Relaxed structures from a DFT study of Ta substituting for Co at the coincidence interface of Si-terminated CoSi2(111) with Ta-terminated WC-type TaN(0001)

They can include metastable forms and reference structures, such as a clean host or a free molecule. Learned potentials proposed many of the starting structures, and made any amorphous part.

A periodic cell (Co34N36Si70Ta49), relaxed in r2SCAN with the first 45 atoms held:
189
Lattice="9.3964 3.255 0 -7.5171 6.51 0 -0.1639 0.9145 26.5371" pbc="T T T"
Si 1.687 0.742 0.128
Si -0.131 4.011 0.103
Si 3.576 4.045 0.129
Si 7.318 3.988 0.099
Si -3.946 4.058 0.101
Si -2.024 7.272 0.135
Si 1.707 7.274 0.096
N 1.868 2.199 21.622
N -0.972 2.737 21.575
N 6.531 3.838 21.599
N 3.727 4.382 21.619
N 0.939 4.903 21.608
N -1.88 5.462 21.583
N -4.708 6.033 21.604
N 5.61 6.568 21.572
N -2.832 8.194 21.626
N 2.803 7.103 21.67
N -0.011 7.632 21.677
N 1.852 9.805 21.669
Ta 0.573 3.221 23.025
Ta 5.259 4.99 23.018
Ta -3.072 6.56 23.031
Ta -2.212 3.837 23.082
Ta 8.086 4.396 23.073
Ta 2.438 5.461 23.113
Ta -0.325 5.97 23.085
Ta -5.94 7.055 23.11
Ta 4.397 7.661 23.074
Ta -1.253 8.77 23.114
Ta 3.425 2.756 23.169
Ta 1.547 8.18 23.328
Si 5.187 3.729 25.204
Si 1.699 3.808 25.207
Si 3.328 7.011 25.234
Si -0.369 7.232 25.238
Si -4.138 7.261 25.209
Si 1.672 10.322 25.232
Si -2.219 3.852 25.54
Co -0.35 2.758 25.626
Co -2.204 6.015 25.647
Co 5.301 6.028 25.629
Co -5.937 5.936 25.697
Co 1.456 6.027 25.702
Co -0.284 9.345 25.703
Co 3.421 2.764 26.134
Si -0.254 1.828 1.563
Si -2.119 5.098 1.571
Si 1.626 5.095 1.579
Si 5.387 5.103 1.565
Si 3.512 8.338 1.575
Si -0.239 8.356 1.581
Si 3.482 1.834 1.783
Co -4.01 4.006 2.334
Co -0.268 3.997 2.333
Co 7.251 4.012 2.333
Co 1.619 7.257 2.336
Co 1.575 0.723 2.367
Co 3.499 4.042 2.364
Co -2.115 7.248 2.369
Si -2.158 2.914 3.128
Si 1.592 2.918 3.116
Si 5.369 2.927 3.134
Si -4.038 6.161 3.135
Si -0.255 6.154 3.117
Si 3.488 6.198 3.125
Si 1.574 9.413 3.137
Si -4.122 3.996 4.643
Si -0.384 3.987 4.644
Si 7.153 3.995 4.645
Si 1.51 7.244 4.646
Si 1.5 0.721 4.659
Si 3.392 3.993 4.654
Si -2.258 7.257 4.666
Co -2.273 2.901 5.428
Co 1.492 2.891 5.383
Co 5.266 2.919 5.416
Co -4.143 6.16 5.417
Co -0.399 6.16 5.4
Co 3.392 6.163 5.404
Co 1.495 9.4 5.419
Si 3.37 1.825 6.138
Si 1.492 5.07 6.089
Si -0.4 1.808 6.152
Si -2.285 5.066 6.181
Si 5.233 5.071 6.211
Si -0.399 8.329 6.178
Si 3.37 8.319 6.171
Si -2.406 2.891 7.711
Si 1.355 2.91 7.658
Si 5.172 2.915 7.705
Si 3.278 6.11 7.682
Si -4.224 6.153 7.696
Si -0.536 6.187 7.678
Si 1.406 9.383 7.692
Co 1.32 5.085 8.341
Co 3.251 1.87 8.414
Co -0.552 1.794 8.467
Co -2.379 5.051 8.51
Co -0.489 8.332 8.488
Co 3.297 8.258 8.484
Co 5.125 5.052 8.567
Si -6.125 7.238 9.041
Si -0.532 3.935 9.207
Si 1.364 7.241 9.206
Si -2.411 7.264 9.191
Si -4.22 3.947 9.319
Si 6.982 3.948 9.309
Si 3.173 4.013 9.28
Si 1.125 5.145 10.488
Si -0.534 1.705 10.703
Si 3.136 1.828 10.674
Si 3.256 8.163 10.695
Si -0.531 8.279 10.747
Si -2.363 5.017 10.756
Si 5.081 5.041 10.854
Co -6.201 7.011 11.225
Co -2.527 7.265 11.458
Co 1.317 7.056 11.656
Co 6.945 3.841 11.781
Co -4.044 3.909 11.833
Co -0.343 3.953 11.787
Ta 2.796 4.213 12.02
Si -0.785 6.206 12.113
Si -2.216 2.709 12.173
Si 4.936 2.883 12.158
Si -4.419 6.149 12.212
Si 1.407 9.329 12.178
Si 1.302 2.297 12.309
Si 3.344 6.598 12.461
Ta 5.363 4.96 14.183
Ta 8.156 4.389 14.302
Ta -3.027 6.596 14.336
Ta -5.949 7.09 14.306
Ta -1.191 8.708 14.292
Ta 3.464 2.758 14.382
Ta 0.659 3.351 14.44
Ta -2.118 3.916 14.369
Ta 4.484 7.699 14.424
Ta 1.634 8.132 14.415
Ta 2.538 5.475 14.51
Ta -0.207 5.997 14.454
N 6.604 3.851 15.745
N 1.902 2.215 15.836
N -0.926 2.767 15.838
N 3.805 4.378 15.831
N -4.649 6.055 15.824
N 5.681 6.555 15.805
N -2.759 8.196 15.819
N 1.898 9.813 15.813
N 0.989 4.916 15.933
N -1.828 5.501 15.867
N 2.879 7.122 15.893
N 0.048 7.654 15.872
Ta 5.353 4.931 17.237
Ta 3.476 2.758 17.276
Ta 0.646 3.294 17.301
Ta -2.172 3.848 17.271
Ta 8.161 4.39 17.252
Ta 2.542 5.477 17.326
Ta -0.286 6.024 17.315
Ta -3.104 6.569 17.272
Ta -5.931 7.106 17.269
Ta 4.415 7.653 17.289
Ta 1.592 8.196 17.306
Ta -1.225 8.736 17.262
N 1.895 2.21 18.731
N -0.937 2.75 18.72
N 6.586 3.846 18.707
N 3.776 4.382 18.729
N 0.953 4.928 18.748
N -1.867 5.475 18.728
N -4.688 6.024 18.723
N 5.649 6.556 18.713
N 0.014 7.652 18.75
N -2.802 8.192 18.726
N 1.886 9.814 18.736
N 2.829 7.11 18.757
Ta 3.444 2.757 20.191
Ta 0.626 3.293 20.172
Ta -2.196 3.842 20.16
Ta 8.133 4.376 20.173
Ta 5.319 4.927 20.154
Ta 2.506 5.473 20.202
Ta -0.308 6.014 20.194
Ta -3.132 6.562 20.167
Ta -5.958 7.098 20.189
Ta 4.379 7.651 20.182
Ta 1.562 8.185 20.24
Ta -1.254 8.725 20.188

A periodic cell (Co34N36Si70Ta49), relaxed in r2SCAN with the first 45 atoms held:
189
Lattice="9.3964 3.255 0 -7.5171 6.51 0 -0.1639 0.9145 26.5371" pbc="T T T"
Si 1.687 0.742 0.128
Si -0.131 4.011 0.103
Si 3.576 4.045 0.129
Si 7.318 3.988 0.099
Si -3.946 4.058 0.101
Si -2.024 7.272 0.135
Si 1.707 7.274 0.096
N 1.868 2.199 21.622
N -0.972 2.737 21.575
N 6.531 3.838 21.599
N 3.727 4.382 21.619
N 0.939 4.903 21.608
N -1.88 5.462 21.583
N -4.708 6.033 21.604
N 5.61 6.568 21.572
N -2.832 8.194 21.626
N 2.803 7.103 21.67
N -0.011 7.632 21.677
N 1.852 9.805 21.669
Ta 0.573 3.221 23.025
Ta 5.259 4.99 23.018
Ta -3.072 6.56 23.031
Ta -2.212 3.837 23.082
Ta 8.086 4.396 23.073
Ta 2.438 5.461 23.113
Ta -0.325 5.97 23.085
Ta -5.94 7.055 23.11
Ta 4.397 7.661 23.074
Ta -1.253 8.77 23.114
Ta 3.425 2.756 23.169
Ta 1.547 8.18 23.328
Si 5.187 3.729 25.204
Si 1.699 3.808 25.207
Si 3.328 7.011 25.234
Si -0.369 7.232 25.238
Si -4.138 7.261 25.209
Si 1.672 10.322 25.232
Si -2.219 3.852 25.54
Co -0.35 2.758 25.626
Co -2.204 6.015 25.647
Co 5.301 6.028 25.629
Co -5.937 5.936 25.697
Co 1.456 6.027 25.702
Co -0.284 9.345 25.703
Co 3.421 2.764 26.134
Si -0.199 1.856 1.561
Si -5.831 5.11 1.576
Si -2.063 5.124 1.572
Si 1.68 5.124 1.577
Si 5.441 5.133 1.565
Si -0.185 8.383 1.581
Si 3.56 1.871 1.786
Co -3.947 4.04 2.338
Co -0.202 4.031 2.331
Co 7.317 4.049 2.336
Co 1.682 7.29 2.341
Co 1.647 0.758 2.362
Co 3.566 4.08 2.367
Co -2.043 7.281 2.375
Si -2.081 2.959 3.139
Si 1.667 2.957 3.116
Si 5.447 2.969 3.142
Si -3.956 6.202 3.139
Si -0.179 6.191 3.14
Si 3.564 6.239 3.143
Si 1.653 9.452 3.141
Si 1.646 0.793 4.649
Si -3.981 4.064 4.65
Si -0.237 4.062 4.636
Si 7.287 4.067 4.648
Si 3.534 4.07 4.655
Si -2.098 7.32 4.669
Si 1.653 7.314 4.651
Co -2.11 2.985 5.44
Co 1.642 2.972 5.377
Co 5.408 2.991 5.432
Co -3.984 6.244 5.423
Co -0.229 6.226 5.431
Co 3.533 6.232 5.43
Co 1.643 9.485 5.428
Si -0.253 1.885 6.185
Si 3.537 1.902 6.175
Si -2.116 5.156 6.2
Si 1.649 5.162 6.181
Si 5.41 5.16 6.212
Si -0.24 8.403 6.174
Si 3.532 8.401 6.156
Si 1.618 2.989 7.546
Si -2.148 3.007 7.717
Si 5.381 3.014 7.701
Si 3.515 6.245 7.704
Si -3.971 6.277 7.683
Si -0.258 6.258 7.708
Si 1.592 9.498 7.693
Co -0.293 1.905 8.539
Co 3.504 1.957 8.516
Co 1.623 5.143 8.512
Co -2.17 5.193 8.542
Co -0.293 8.423 8.487
Co 3.545 8.405 8.465
Co 5.405 5.193 8.563
Si -5.879 7.229 9.047
Si 1.623 7.343 9.113
Si -3.981 4.082 9.331
Si 7.226 4.062 9.268
Si -0.416 4.205 9.269
Si 3.62 4.187 9.269
Si -2.148 7.342 9.276
Ta 1.551 3.015 10.075
Si -0.357 8.476 10.736
Si 3.634 8.453 10.706
Si -0.446 1.769 10.838
Si 3.606 1.877 10.792
Si -2.111 5.19 10.881
Si 5.336 5.205 10.869
Si 1.634 5.408 10.867
Co 1.67 7.578 11.337
Co -2.254 7.321 11.728
Co 7.161 4.004 11.783
Co -3.925 4.077 11.841
Co -0.193 4.224 11.888
Co 3.406 4.202 11.861
Si -2.062 2.893 12.215
Si 5.224 3.027 12.204
Si -4.428 6.399 12.237
Si 3.442 6.447 12.239
Si -0.15 6.562 12.154
Si 1.837 9.623 12.267
Si 1.709 2.427 12.445
Ta 5.348 4.94 14.175
Ta 3.476 2.757 14.343
Ta 8.134 4.376 14.334
Ta -5.955 7.103 14.342
Ta 1.569 8.086 14.319
Ta -1.205 8.669 14.333
Ta -2.194 3.901 14.439
Ta 2.488 5.396 14.382
Ta -3.091 6.544 14.415
Ta 4.401 7.658 14.373
Ta 0.548 3.308 14.45
Ta -0.338 5.935 14.492
N 1.881 2.214 15.828
N 6.567 3.837 15.765
N 3.762 4.372 15.788
N -4.697 6.011 15.839
N 5.615 6.544 15.81
N 2.821 7.066 15.82
N -2.796 8.17 15.843
N 1.859 9.781 15.805
N -0.969 2.739 15.878
N 0.939 4.905 15.913
N -1.899 5.472 15.921
N 0.013 7.616 15.859
Ta 5.315 4.915 17.233
Ta 3.445 2.746 17.266
Ta 0.619 3.281 17.302
Ta -2.21 3.827 17.296
Ta 8.132 4.367 17.264
Ta 2.504 5.458 17.284
Ta -0.316 6.005 17.324
Ta -3.145 6.553 17.298
Ta -5.962 7.086 17.268
Ta 4.369 7.629 17.271
Ta 1.561 8.172 17.279
Ta -1.255 8.719 17.269
N 1.876 2.199 18.728
N -0.957 2.738 18.73
N 6.562 3.833 18.71
N 3.749 4.374 18.717
N 0.937 4.918 18.743
N -1.89 5.463 18.742
N -4.717 6.006 18.726
N 5.617 6.543 18.713
N 2.804 7.092 18.74
N -0.003 7.64 18.748
N -2.827 8.185 18.73
N 1.865 9.795 18.733
Ta 3.432 2.752 20.188
Ta 0.616 3.288 20.172
Ta -2.21 3.835 20.166
Ta 8.122 4.368 20.175
Ta 5.304 4.92 20.153
Ta 2.495 5.467 20.192
Ta -0.318 6.008 20.196
Ta -3.146 6.556 20.173
Ta -5.97 7.09 20.188
Ta 4.364 7.642 20.177
Ta 1.552 8.177 20.233
Ta -1.266 8.719 20.189

A slab (Co34N36Si70Ta49), relaxed in r2SCAN with the first 45 atoms held:
189
Lattice="9.3964 3.255 0 -7.5171 6.51 0 0 0 37.41" pbc="T T F"
N -0.974 2.744 13.722
N -3.788 3.32 13.722
N 6.529 3.841 13.749
N 0.934 4.908 13.749
N -1.882 5.469 13.722
N -4.71 6.039 13.749
N -0.03 0.044 13.817
N 4.682 1.687 13.768
N 1.865 2.205 13.768
N 3.722 4.386 13.768
N 2.799 7.108 13.817
N -0.016 7.635 13.817
Ta -1.312 1.146 15.223
Ta 0.571 3.227 15.17
Ta -2.215 3.844 15.227
Ta -5.002 4.412 15.223
Ta 5.255 4.995 15.17
Ta -0.329 5.974 15.223
Ta -3.073 6.565 15.17
Ta 1.574 0.55 15.258
Ta 6.261 2.263 15.258
Ta 3.423 2.759 15.314
Ta 2.434 5.465 15.258
Ta 1.544 8.184 15.473
Si -0.207 0.553 17.38
Si 5.188 3.728 17.352
Si 1.702 3.803 17.352
Si 3.328 7.006 17.38
Si -0.368 7.228 17.38
Si -4.138 7.257 17.352
Si -2.215 3.844 17.686
Co -0.345 2.753 17.779
Co 7.234 2.831 17.846
Co -5.937 5.933 17.846
Co -2.204 6.009 17.779
Co 1.456 6.023 17.846
Co 5.302 6.026 17.779
Co 3.423 2.759 18.279
Si 1.526 1.652 18.813
Si -0.294 4.922 18.784
Si 7.155 4.897 18.784
Si -4.108 4.968 18.784
Si 3.413 4.956 18.813
Si -2.187 8.18 18.813
Si 1.544 8.184 18.778
Ta -0.639 4.395 4.488
Ta 1.548 0.59 6.498
Ta -1.275 1.129 6.472
Ta 6.248 2.219 6.498
Ta 3.423 2.754 6.496
Ta 0.635 3.276 6.534
Ta -2.251 3.832 6.529
Ta -5.036 4.383 6.497
Ta 5.298 4.932 6.494
Ta 2.485 5.473 6.473
Ta -0.327 6.056 6.537
Ta -3.155 6.558 6.469
Ta 1.541 8.189 6.503
N -0.02 0.046 7.974
N 4.678 1.676 7.969
N 1.886 2.192 7.999
N -0.962 2.755 7.973
N 6.554 3.845 7.97
N 3.735 4.386 7.969
N 0.922 4.932 7.976
N -1.903 5.475 7.973
N -4.722 6.014 7.969
N 5.58 6.546 7.995
N 2.794 7.102 7.974
N -0.013 7.679 8.004
Ta 1.545 0.586 9.413
Ta -1.274 1.133 9.404
Ta 6.243 2.22 9.413
Ta 3.426 2.758 9.41
Ta 0.608 3.299 9.412
Ta -2.218 3.844 9.407
Ta -5.039 4.388 9.41
Ta 5.299 4.928 9.405
Ta 2.481 5.472 9.407
Ta -0.333 6.019 9.416
Ta -3.151 6.556 9.399
Ta 1.546 8.188 9.424
N -0.024 0.043 10.879
N 4.678 1.677 10.865
N 1.862 2.212 10.868
N -0.964 2.754 10.858
N -3.786 3.305 10.859
N 6.555 3.843 10.862
N 3.731 4.387 10.865
N 0.921 4.93 10.864
N -1.897 5.473 10.858
N -4.721 6.016 10.861
N 2.792 7.103 10.879
N -0.016 7.646 10.882
Ta 1.541 0.589 12.331
Ta -1.28 1.123 12.319
Ta 6.244 2.214 12.331
Ta 3.423 2.759 12.331
Ta 0.608 3.297 12.305
Ta -2.215 3.844 12.3
Ta -5.039 4.396 12.32
Ta 5.297 4.929 12.304
Ta 2.485 5.475 12.33
Ta -0.325 6.014 12.321
Ta -3.152 6.562 12.303
Ta 1.544 8.185 12.376
Si -0.339 2.75 20.259
Si 7.189 2.763 20.269
Si -5.971 6.006 20.269
Si -2.203 6.014 20.259
Si 1.538 6.019 20.268
Si 5.298 6.024 20.26
Si 3.424 2.76 20.471
Co -4.086 4.933 21.032
Co -0.336 4.921 21.028
Co 7.178 4.934 21.03
Co 1.545 8.185 21.038
Co 1.509 1.653 21.071
Co 3.423 4.972 21.07
Co -2.18 8.163 21.069
Si -0.362 0.578 21.847
Si -2.214 3.844 21.83
Si 1.537 3.847 21.842
Si 5.309 3.849 21.839
Si -4.092 7.091 21.846
Si -0.311 7.08 21.841
Si 3.428 7.129 21.847
Si -0.332 4.927 23.349
Si 1.547 1.673 23.38
Si -4.091 4.928 23.356
Si 3.426 4.935 23.377
Si 7.182 4.932 23.352
Si -2.206 8.182 23.377
Si 1.544 8.189 23.363
Co -0.339 0.595 24.14
Co -2.211 3.843 24.123
Co 1.547 3.847 24.13
Co 5.306 3.844 24.125
Co -4.086 7.094 24.139
Co -0.328 7.091 24.131
Co 3.422 7.107 24.141
Si -0.333 2.762 24.897
Si 3.426 2.757 24.892
Si 7.183 2.756 24.887
Si -5.974 6.018 24.89
Si -2.21 6.009 24.897
Si 1.548 6.013 24.902
Si 5.304 6.016 24.883
Si -0.332 0.604 26.445
Si -2.219 3.845 26.417
Si 1.553 3.834 26.419
Si 5.307 3.842 26.427
Si -4.073 7.09 26.443
Si -0.321 7.102 26.421
Si 3.414 7.092 26.445
Co -0.337 2.782 27.212
Co 3.427 2.757 27.192
Co 7.187 2.753 27.188
Co -5.969 6.015 27.186
Co -2.182 6.005 27.213
Co 1.534 5.992 27.216
Co 5.308 6.014 27.186
Si 1.546 1.665 27.963
Si -4.093 4.936 27.956
Si -0.327 4.925 27.982
Si 3.439 4.925 27.965
Si 7.183 4.917 27.958
Si -2.215 8.189 27.964
Si 1.559 8.181 27.961
Si 3.44 2.748 29.484
Si -0.342 2.803 29.498
Si 7.19 2.768 29.483
Si -5.966 6.012 29.489
Si -2.163 6.005 29.495
Si 1.52 5.977 29.498
Si 5.296 6.007 29.482
Co -4.036 4.971 30.249
Co 1.487 1.69 30.256
Co 3.405 4.943 30.26
Co 7.214 4.939 30.251
Co 1.566 8.116 30.254
Co -2.208 8.151 30.258
Si -0.339 0.513 30.889
Si -2.313 3.781 30.907
Si 1.657 3.776 30.915
Si 5.309 3.841 30.898
Si -4.147 7.142 30.892
Si 3.5 7.127 30.89
Si -0.325 7.22 30.915

A slab (Co34N36Si70Ta49), relaxed in r2SCAN with the first 45 atoms held:
189
Lattice="9.3964 3.255 0 -7.5171 6.51 0 0 0 37.41" pbc="T T F"
N -0.974 2.744 13.722
N -3.788 3.32 13.722
N 6.529 3.841 13.749
N 0.934 4.908 13.749
N -1.882 5.469 13.722
N -4.71 6.039 13.749
N -0.03 0.044 13.817
N 4.682 1.687 13.768
N 1.865 2.205 13.768
N 3.722 4.386 13.768
N 2.799 7.108 13.817
N -0.016 7.635 13.817
Ta -1.312 1.146 15.223
Ta 0.571 3.227 15.17
Ta -2.215 3.844 15.227
Ta -5.002 4.412 15.223
Ta 5.255 4.995 15.17
Ta -0.329 5.974 15.223
Ta -3.073 6.565 15.17
Ta 1.574 0.55 15.258
Ta 6.261 2.263 15.258
Ta 3.423 2.759 15.314
Ta 2.434 5.465 15.258
Ta 1.544 8.184 15.473
Si -0.207 0.553 17.38
Si 5.188 3.728 17.352
Si 1.702 3.803 17.352
Si 3.328 7.006 17.38
Si -0.368 7.228 17.38
Si -4.138 7.257 17.352
Si -2.215 3.844 17.686
Co -0.345 2.753 17.779
Co 7.234 2.831 17.846
Co -5.937 5.933 17.846
Co -2.204 6.009 17.779
Co 1.456 6.023 17.846
Co 5.302 6.026 17.779
Co 3.423 2.759 18.279
Si 1.526 1.652 18.813
Si -0.294 4.922 18.784
Si 7.155 4.897 18.784
Si -4.108 4.968 18.784
Si 3.413 4.956 18.813
Si -2.187 8.18 18.813
Si 1.544 8.184 18.778
Ta 1.543 0.589 6.506
Ta -1.275 1.131 6.505
Ta 6.243 2.217 6.506
Ta 3.423 2.76 6.504
Ta 0.604 3.302 6.502
Ta -2.215 3.845 6.5
Ta -5.035 4.388 6.505
Ta 5.302 4.929 6.502
Ta 2.483 5.473 6.506
Ta -0.335 6.016 6.505
Ta -3.155 6.558 6.502
Ta 1.544 8.185 6.511
N -0.022 0.045 7.985
N 4.677 1.676 7.98
N 1.858 2.216 7.98
N -0.962 2.758 7.977
N -3.782 3.303 7.977
N 6.555 3.844 7.98
N 3.735 4.387 7.98
N 0.918 4.93 7.98
N -1.901 5.473 7.977
N -4.721 6.015 7.98
N 2.795 7.101 7.985
N -0.02 7.643 7.985
Ta 1.543 0.589 9.412
Ta -1.275 1.13 9.409
Ta 6.243 2.216 9.412
Ta 3.423 2.759 9.409
Ta 0.605 3.301 9.405
Ta -2.215 3.844 9.401
Ta -5.036 4.388 9.409
Ta 5.301 4.929 9.405
Ta 2.483 5.473 9.412
Ta -0.334 6.016 9.409
Ta -3.154 6.558 9.405
Ta 1.544 8.184 9.424
N -0.024 0.041 10.88
N 4.678 1.679 10.866
N 1.86 2.213 10.866
N -0.964 2.755 10.858
N -3.784 3.306 10.857
N 6.554 3.842 10.863
N 3.732 4.386 10.866
N 0.92 4.93 10.862
N -1.897 5.473 10.857
N -4.722 6.017 10.863
N 2.793 7.104 10.88
N -0.017 7.643 10.88
Ta 1.541 0.589 12.331
Ta -1.28 1.123 12.32
Ta 6.244 2.214 12.331
Ta 3.423 2.759 12.331
Ta 0.607 3.297 12.304
Ta -2.215 3.844 12.299
Ta -5.039 4.396 12.32
Ta 5.297 4.929 12.304
Ta 2.485 5.475 12.331
Ta -0.325 6.014 12.321
Ta -3.152 6.562 12.304
Ta 1.544 8.184 12.376
Si -0.341 2.748 20.258
Si 7.188 2.764 20.27
Si -5.973 6.009 20.268
Si -2.204 6.014 20.259
Si 1.54 6.019 20.27
Si 5.297 6.023 20.26
Si 3.42 2.762 20.473
Co -4.088 4.934 21.029
Co -0.336 4.919 21.025
Co 7.175 4.932 21.031
Co 1.546 8.189 21.038
Co 1.506 1.654 21.072
Co 3.422 4.971 21.073
Co -2.183 8.164 21.067
Si -2.215 3.843 21.825
Si 1.535 3.846 21.847
Si 5.306 3.85 21.847
Si -4.096 7.092 21.841
Si -0.311 7.08 21.826
Si 3.426 7.13 21.843
Si -0.365 0.582 21.857
Si -0.329 4.923 23.345
Si 1.529 1.674 23.381
Si -4.092 4.931 23.35
Si 3.423 4.935 23.382
Si 7.178 4.927 23.355
Si -2.217 8.184 23.376
Si 1.548 8.198 23.363
Co -2.21 3.837 24.112
Co 1.545 3.84 24.14
Co 5.303 3.841 24.139
Co -4.11 7.102 24.131
Co -0.326 7.097 24.103
Co 3.427 7.111 24.134
Co -0.349 0.601 24.161
Si -2.213 6.013 24.839
Si 7.179 2.748 24.902
Si -0.34 2.77 24.925
Si 3.421 2.757 24.915
Si -5.985 6.018 24.915
Si 1.546 6.015 24.882
Si 5.307 6.016 24.885
Si -2.218 3.849 26.413
Si 1.565 3.835 26.441
Si 5.312 3.834 26.436
Si -4.135 7.101 26.427
Si -0.325 7.082 26.401
Si 3.425 7.096 26.432
Si -0.336 0.619 26.467
Co -2.236 6.027 27.109
Co 3.432 2.742 27.233
Co 7.191 2.727 27.207
Co -5.995 6.003 27.235
Co 1.55 6.001 27.18
Co 5.309 6.013 27.194
Co -0.337 2.825 27.26
Si 1.529 1.677 27.997
Si -4.105 4.919 27.961
Si 3.444 4.91 27.968
Si 7.195 4.931 27.952
Si -2.21 8.191 27.977
Si 1.545 8.156 28.01
Si -0.353 4.999 28.069
Si -2.315 6.067 29.3
Si 1.653 5.962 29.422
Si 3.439 2.718 29.538
Si 7.208 2.72 29.465
Si -5.978 5.967 29.54
Si 5.344 6.009 29.488
Si -0.349 2.897 29.575
Co 7.207 4.872 30.221
Co 1.491 1.66 30.271
Co -3.985 4.945 30.306
Co 3.484 4.892 30.272
Co 1.542 8.041 30.371
Co -2.169 8.07 30.358
Ta -0.434 5.429 30.793
Si -0.347 0.521 30.886
Si 5.352 3.794 30.896
Si -4.19 7.114 30.923
Si 3.557 7.08 30.925
Si 1.587 3.788 31.005
Si -2.264 3.638 31.086
Si -0.32 7.891 31.56

A slab (Co34N36Si70Ta49), relaxed in r2SCAN with the first 45 atoms held:
189
Lattice="9.3964 3.255 0 -7.5171 6.51 0 0 0 37.41" pbc="T T F"
N -0.974 2.744 13.722
N -3.788 3.32 13.722
N 6.529 3.841 13.749
N 0.934 4.908 13.749
N -1.882 5.469 13.722
N -4.71 6.039 13.749
N -0.03 0.044 13.817
N 4.682 1.687 13.768
N 1.865 2.205 13.768
N 3.722 4.386 13.768
N 2.799 7.108 13.817
N -0.016 7.635 13.817
Ta -1.312 1.146 15.223
Ta 0.571 3.227 15.17
Ta -2.215 3.844 15.227
Ta -5.002 4.412 15.223
Ta 5.255 4.995 15.17
Ta -0.329 5.974 15.223
Ta -3.073 6.565 15.17
Ta 1.574 0.55 15.258
Ta 6.261 2.263 15.258
Ta 3.423 2.759 15.314
Ta 2.434 5.465 15.258
Ta 1.544 8.184 15.473
Si -0.207 0.553 17.38
Si 5.188 3.728 17.352
Si 1.702 3.803 17.352
Si 3.328 7.006 17.38
Si -0.368 7.228 17.38
Si -4.138 7.257 17.352
Si -2.215 3.844 17.686
Co -0.345 2.753 17.779
Co 7.234 2.831 17.846
Co -5.937 5.933 17.846
Co -2.204 6.009 17.779
Co 1.456 6.023 17.846
Co 5.302 6.026 17.779
Co 3.423 2.759 18.279
Si 1.526 1.652 18.813
Si -0.294 4.922 18.784
Si 7.155 4.897 18.784
Si -4.108 4.968 18.784
Si 3.413 4.956 18.813
Si -2.187 8.18 18.813
Si 1.544 8.184 18.778
Ta 1.543 0.589 6.506
Ta -1.275 1.131 6.505
Ta 6.243 2.217 6.506
Ta 3.423 2.76 6.504
Ta 0.605 3.302 6.502
Ta -2.215 3.845 6.5
Ta -5.035 4.388 6.505
Ta 5.302 4.929 6.502
Ta 2.483 5.473 6.506
Ta -0.335 6.016 6.505
Ta -3.155 6.558 6.502
Ta 1.544 8.185 6.511
N -0.022 0.045 7.984
N 4.677 1.676 7.98
N 1.858 2.216 7.98
N -0.962 2.758 7.977
N -3.782 3.303 7.977
N 6.555 3.844 7.98
N 3.735 4.387 7.98
N 0.918 4.93 7.98
N -1.9 5.473 7.977
N -4.721 6.015 7.98
N 2.795 7.101 7.984
N -0.02 7.643 7.985
Ta 1.543 0.589 9.412
Ta -1.275 1.13 9.409
Ta 6.243 2.216 9.412
Ta 3.423 2.759 9.409
Ta 0.605 3.301 9.405
Ta -2.215 3.844 9.401
Ta -5.036 4.388 9.409
Ta 5.301 4.929 9.405
Ta 2.483 5.473 9.412
Ta -0.334 6.016 9.409
Ta -3.154 6.558 9.405
Ta 1.544 8.184 9.424
N -0.024 0.041 10.88
N 4.678 1.679 10.866
N 1.86 2.213 10.866
N -0.964 2.755 10.858
N -3.784 3.306 10.857
N 6.554 3.842 10.863
N 3.732 4.386 10.866
N 0.92 4.93 10.862
N -1.896 5.473 10.857
N -4.722 6.017 10.863
N 2.793 7.104 10.88
N -0.017 7.643 10.88
Ta 1.541 0.589 12.331
Ta -1.28 1.123 12.32
Ta 6.244 2.214 12.331
Ta 3.423 2.759 12.331
Ta 0.607 3.297 12.304
Ta -2.215 3.844 12.299
Ta -5.038 4.396 12.32
Ta 5.297 4.929 12.304
Ta 2.485 5.475 12.331
Ta -0.325 6.014 12.321
Ta -3.152 6.562 12.304
Ta 1.544 8.184 12.376
Si -0.34 2.749 20.259
Si 7.191 2.764 20.27
Si -5.972 6.006 20.268
Si -2.205 6.016 20.26
Si 1.538 6.018 20.27
Si 5.297 6.026 20.258
Si 3.429 2.761 20.473
Co -4.088 4.933 21.033
Co -0.339 4.921 21.03
Co 7.174 4.936 21.029
Co 1.546 8.182 21.037
Co 1.512 1.653 21.064
Co 3.427 4.974 21.071
Co -2.177 8.165 21.072
Si -0.362 0.578 21.835
Si -2.216 3.844 21.829
Si 1.538 3.848 21.829
Si 5.309 3.85 21.844
Si -4.092 7.091 21.846
Si -0.311 7.081 21.846
Si 3.428 7.131 21.857
Si 1.55 1.67 23.37
Si -4.097 4.936 23.356
Si -0.336 4.93 23.352
Si 7.182 4.933 23.35
Si 3.433 4.951 23.382
Si -2.206 8.183 23.382
Si 1.548 8.184 23.36
Co -0.334 0.584 24.119
Co -2.225 3.85 24.124
Co 5.309 3.849 24.135
Co 1.554 3.85 24.106
Co -4.089 7.096 24.138
Co -0.325 7.092 24.14
Co 3.426 7.122 24.161
Si -0.332 2.763 24.84
Si 3.427 2.76 24.887
Si 7.188 2.757 24.89
Si -5.973 6.03 24.93
Si -2.211 6.012 24.906
Si 1.553 6.009 24.903
Si 5.3 6.017 24.909
Si -0.336 0.596 26.417
Si -2.249 3.847 26.427
Si 1.558 3.832 26.401
Si 5.308 3.84 26.431
Si -4.069 7.093 26.439
Si -0.318 7.091 26.439
Si 3.431 7.135 26.466
Co -0.352 2.774 27.111
Co 3.432 2.748 27.184
Co 7.193 2.757 27.197
Co -2.2 6 27.227
Co 1.563 5.989 27.208
Co 5.287 6.003 27.232
Co -5.97 6.085 27.262
Si -4.104 4.934 27.991
Si -0.322 4.938 27.974
Si 3.43 4.902 28.011
Si 7.176 4.919 27.961
Si -2.191 8.168 27.969
Si 1.564 8.19 27.957
Si 1.531 1.747 28.073
Si -0.427 2.811 29.303
Si 3.534 2.712 29.424
Si 7.227 2.756 29.49
Si -2.195 5.978 29.535
Si 1.576 5.98 29.465
Si 5.302 5.968 29.539
Si -5.983 6.157 29.577
Co 1.574 8.131 30.225
Co -4.14 4.918 30.265
Co 7.292 4.948 30.306
Co -2.152 8.15 30.274
Co -0.287 4.821 30.352
Co 3.426 4.791 30.374
Ta 1.452 2.177 30.801
Si 5.44 3.828 30.927
Si -2.305 3.862 30.917
Si 3.418 7.035 30.885
Si -0.282 7.053 30.896
Si -4.046 7.042 31.007
Si -0.381 0.388 31.089
Si 1.561 4.64 31.558
